DFT-r2SCAN predicts that Co5 Nb1 [P4/mmm, No. 123] has an atomic volume of 11.6 A^3/atom.
DFT-r2SCAN gives Hf3 O10 Sr4 [I4/mmm, No. 139] a bulk elastic modulus of 153 GPa.
DFT-r2SCAN predicts that K2(NO2)(NO3) [P21/m] has a shear elastic modulus of 6 GPa and an E of 16 GPa.
r2SCAN+rVV10 predicts that Sb1 Se3 Tb3 [I4132, No. 214] has an atomic volume of 29.6 A^3/atom.